DFT results

Crystal; System; Method; Remark; Result
threefold-coordinated Ge atom with three O neighbors and a dangling bond in the vicinity of the nitrided-GeO2/Ge(001) interface; 5.1 Å into the amorphous GeO2 from interface 1, total charge 0, reaction: Ge• + HF → Ge-F + H; HISS; "one path at one site in one model; the released atom ends up bonded, not free; an end point may not be fully relaxed; not checked against measurements"; ΔEIS vs. DB⁰ + HF(g) -0.23 eV
a Ge dangling bond (backed by three Ge) near the interface of HfO2 on Ge(001); 0.7 Å into the Ge from interface 2, the lower (001) face of Ge against HfO2, total charge 0, reaction: Ge• + HF → Ge-F + H; LC-ωPBE; "one path at one site in one model; the released atom ends up bonded, not free; an end point may not be fully relaxed; not checked against measurements"; "ΔEIS vs. DB⁰ + HF(g) -0.62 eV; TS energy referenced to the separated reactants, neutral dangling bond and gas-phase HF -0.43 eV"